* amorphous indium-zinc oxide (1:5 In:Zn), Zn atom (bonded to 4 O; 2.23 Å from the defect) at interstitial H (charge +1; as a hydroxyl; nearest metals Zn at 2.2 Å, Zn at 2.4 Å, Zn at 2.6 Å, Zn at 2.7 Å and In at 2.8 Å): LAK on r2SCAN geometries (remark: such values missed their lab check; a learned potential made the glass) zinc-67 quadrupolar coupling C_Q -13.0 MHz
* lone F ad-atom on Nb(100): r2SCAN+rVV10 (remark: not checked against measurements) E_ads (vs. isolated atom, negative = bound) -5.983 eV
* clean anatase-TiO2(101) slab, Hf atom (bonded to 4 Cl, and to 3 O of the surface) of intact adsorbed HfCl4, adsorbate coverage of 0.86 per nm²: PBEsol ΔSCF on r2SCAN+rVV10 geometries (remark: its lab check passed, but had no case like this; its calibration, in a metal, may not carry over; less sure for a transition metal in a compound) Hf 4f7/2 core ionization energy (relative to the vacuum level of the surface with no adsorbate, calibrated using one experimental peak) 22.02 eV
* baddeleyite-type hafnium oxide, O vacancy neighboring Ba substituting for Hf, charge +1, spin 1/2, on the O site with 3 Hf at a mean 2.08 Å, about C1 symmetry, nucleus: Hf with 7 O at 2.05 to 2.26 Å, 2.25 Å from the atom with the most spin: r2SCAN on HSE06 geometries (remark: this charge is never the stable one) local spin population from Voronoi analysis -0.007 electrons
* O vacancy with added NH near the interface of nitrided SiO2 on the polar faces of 4H-SiC, 0.9 Å into the amorphous SiO2 from interface 1, the Si face, (0001), of 4H-SiC against nitrided SiO2: HSE (remark: one site in one model; a metastable level; the passivant doesn't stay bonded at the defect; includes a wider rearrangement of the stack; its rebonding leaves an atom further out short of a bond; this method missed its lab check) E_t − E_v (+2/+1), 4H-SiC 1.01 eV, E_t − E_v (+1/0), 4H-SiC 0.77 eV
* ordered Hf0.5Zr0.5O2 in Pc, O vacancy neighboring Ta substituting for Hf, polar orthorhombic phase, Hf and Zr in alternate (001) planes, charge 0, spin 1/2, on the O site with 2 Hf and 2 Zr at a mean 2.19 Å, about C1 symmetry, nucleus: Ta with 6 O at 2.03 to 2.18 Å, part of the defect and with the most spin: PBEsol on HSE06 geometries (remark: transition-metal guests' couplings missed their lab check; the orbital term is left out, and may be large; the isotropic part lacks core polarization) ¹⁸¹Ta anisotropic hyperfine parameter b (A∥ = a + 2b) -47.3 MHz
* Se-doped InN (P63mc, 2.78% of N sites substituted, 8.9×10²⁰ cm⁻³), periodic dopants in charge state q = 0, undoped lattice parameters from r2SCAN, w/o SOC: TASK on r2SCAN geometries (remark: not checked against measurements) computed undoped band-gap energy E_g0 0.585 eV
* O vacancy with added N near the interface of monoclinic HfO2(001) on amorphous SiO2, located in the monoclinic-phase HfO2, 1.5 Å off interface #1: HISS (remark: one site in one model; the same calculation in HSE06 missed its lab check) CTL (+2/0) relative to the m-HfO2 VBM 2.52 eV, CTL (0/-1) relative to the m-HfO2 VBM 2.93 eV
* bulk GaN (P63mc) in which fluorine occupies 6.25% of the nitrogen positions (impurity density 2.7×10²¹ cm⁻³), neutral dopant superlattice, lattice fixed at the undoped r2SCAN value, C_s site, without SOC: TASK on r2SCAN geometries (remark: not checked against measurements; another form is close in energy, and other methods may prefer it; the conduction band edge is ill-defined) ΔE of the lowest split CBM level (doped minus undoped) -2.440 eV, fraction of conduction-band-edge spectral weight in the lowest of the split levels 21 %, shift of the second-lowest split CBM level upon doping 0.527 eV, spectral weight (split conduction band edge, 2nd-lowest level) 68 %
* bimolecular oxidative-addition reaction between Ru(CH2CHCH2)2(g) and N2H4(g) producing Ru(CH2CHCH2)2(NH2)2(g): PW6B95-D3(BJ)//ωB97X-D3(BJ) (remark: the same calculation in ωB97M-V missed its lab check on activation energies; spin-contaminated) singlet TS enthalpy at 298 K with respect to the isolated reactants (step 2 of 2) 20.6 kJ/mol
* Mo(110) with no preadsorbed species, band of the symmetric C-H stretch of CH3 bonded to Si (one mode per cell) at the reacting site before the step Cl* + SiMe3* → SiMe3Cl (earlier: SiMe3Cl dissociates at its bond to Cl), 1.1 nm² supercell: rev-vdW-DF2 average bond length for the stretching mode 1.104 Å
* aqueous conversion of [Zr(C2H5O2)(OH)(H2O)5]²⁺ (distorted capped octahedral, singlet, ligand bound by 1 alcohol O, protonated at alcohol O) to [Zr(C2H5O2)(OH)(H2O)4]²⁺ (octahedral, singlet, ligand bound by 1 alcohol O, protonated at alcohol O), balanced by liquid water; ligand, in any protonation state: ethylene glycol: PBE0-D3(BJ)/SMD//B3LYP-D4 with no outer waters (remark: not checked against measurements) standard Gibbs energy change at 25 °C -6.9 kJ/mol
* Si–C bond breaking by HF molecules in aqueous solution for Si(OH)3–C6H5, a cluster model of an unexposed or plasma-treated low-k dielectric film, 3 extra explicit H2O, [etchant] = 1 M, direct route, no adduct: ωB97M-V/SMD//B3LYP-D4 (remark: this method missed its lab check) activation free energy at 25 °C (largest rise from the reactants or any earlier minimum) 126.1 kJ/mol, log10 of the reaction rate per bond in 1/s from the Eyring equation at 25 °C with 1 M etchant -9.3, log10 k_Eyring (second order, per bond, k in L mol⁻¹ s⁻¹, dilute limit, 25 °C) -9.3
* the reaction Al(CH3)3* → Al(CH3)2* + CH3* on Al-terminated γ-TiAl(110) precovered with 3.7 CH3CH(CH3)O per nm², 1.37 nm² cell: r2SCAN+rVV10//rev-vdW-DF2 (remark: the same calculation in rev-vdW-DF2 missed its lab check on clean surfaces' barriers; the layer rearranges into a higher form than its reference, and a lower one may exist; the search may have missed a lower arrangement of the layer; the barrier may be far too high, as the top wasn't joined to the reactant; no saddle, as the path falls straight to the products; the slab's lower magnetic state isn't used) proposed-path peak energy vs. separately adsorbed products 1.46 eV, energy of the highest point on the proposed path relative to the gas-phase reactant -0.05 eV
* bare (111)-oriented nickel surface, ordered monolayer of the carboxylic acid C13H23F3O2 (R-COOH → RCOO* + ½ H2, R = 12,12,12-trifluorododecyl): rev-vdW-DF2 (remark: this kind of calculation missed its lab check) grafting density giving the lowest per-molecule energy (of 3.21, 3.85 and 4.81) 3.21 molecules/nm²
* zirconium nitride in Fm-3m, Os substituting for Zr: r²SCAN QTAIM atomic charge q(Os) 0.87 e, Os magnetic moment 0 μ_B, defect relaxation volume -4.2 Å3, closest Os-N contact 2.27 Å
* bare (10-10)-oriented GaN surface, ordered monolayer of the carboxylic acid C7HF5O2 (R-COOH → RCOO* + H*, R = pentafluorophenyl, H* on a surface anion): r2SCAN+rVV10 on rev-vdW-DF2 geometries (remark: this kind of calculation missed its lab check) grafting density giving the lowest per-molecule energy (of 2.43, 3.04 and 4.06) 3.04 molecules/nm²
* antimony interstitial in amorphous W50Si20N30, atom relaxed after insertion at the largest voids, unweighted mean over sites: r²SCAN (remark: a learned potential made the glass) Bader effective charge of Sb at its stable site, positive for electron loss -0.11 e, V_Bader(Sb) at the energy minimum 20.9 Å3, magnetic moment of Sb at its equilibrium site 0 μ_B, separation of the antimony atom from its closest neighbor in the relaxed state 2.58 Å
* 4H-SiC in P63mc, C on Si's site next to Mg on Si's site, 4H polytype, charge -1, spin 1/2, on the quasi-cubic site of Si and the quasi-cubic site of Si, about C1 symmetry, nucleus: Mg with 4 C at 2.07 to 2.26 Å, part of the defect, 2.26 Å from the atom with the most spin: DD-PBE0 on HSE06 geometries magnesium-25 quadrupole coupling constant eQV_zz/h 17.3 MHz, local spin population from Voronoi analysis 0.055 electrons
* CH3F* → CH3* + F* over the clean Al-terminated D023-ZrAl3(110) surface: RPBE//rev-vdW-DF2 E_a from the adsorbed reactant 0.52 eV, E_a,app (from the gas-phase reactant) 0.56 eV
* substitutional Zn at the Ti site 3.1 Å below the Si/Ti-terminated TiSi(210) surface, unit-cell axes b < c < a: rev-vdW-DF2 (remark: this method missed its lab check on pure metals) E_f(Zn_Ti) with respect to solid Zn and Ti 2.85 eV, E_seg (vs. equivalent site 5.1 Å deep, negative when this site is preferred) -0.30 eV
* one Zn atom on free-standing monolayer 1T-TiS2 with one S vacancy in the upper face, where it lands from below: r2SCAN+rVV10 (remark: this method missed its lab check) out-of-plane position relative to the sheet centre plane -2.26 Å
* SiI2 on the Mo/Si-terminated (110) surface of tetragonal MoSi2: rev-vdW-DF2 (remark: this method missed its lab check; some starts fell apart, so it may be short-lived) ΔE_ads (negative for stable adsorption) -3.38 eV, formation energy taking HI(g), SiH4(g) and H2(g) as reference states -3.47 eV
* bixbyite yttrium oxide, native O interstitial neighboring Zr substituting for Y, charge 0, spin 1/2, on the Y site with 6 O at a mean 2.28 Å, about C1 symmetry, nucleus: Y with 7 O at 2.24 to 2.48 Å, 2.3 Å from the atom with the most spin: HSE (remark: this charge is never the stable one; the isotropic part lacks core polarization) ⁸⁹Y principal hyperfine coupling constant (smallest in magnitude) 6.45 MHz, ⁸⁹Y principal hyperfine coupling constant (intermediate in magnitude) 8.19 MHz, ⁸⁹Y principal hyperfine coupling constant (largest in magnitude) 8.77 MHz